DFT results

hexagonal Os [No. 194], F_{i} migration
functional: r2SCAN+rVV10 on rescaled r2SCAN geometries
remark: not checked against measurements; reaching this path from the most stable site may cost more
activation energy for migration along [001] neglecting zero-point energy: 1.14 eV
migration energy Em along [001] including r2SCAN ZPE: 1.08 eV

hexagonal tantalum nitride TaN [No. 189], He_{i} migration
functional: r2SCAN+rVV10 on rescaled r2SCAN geometries
remark: not checked against measurements
activation energy for migration along [001] neglecting zero-point energy: 0.15 eV
migration energy Em along [001] including r2SCAN ZPE: 0.18 eV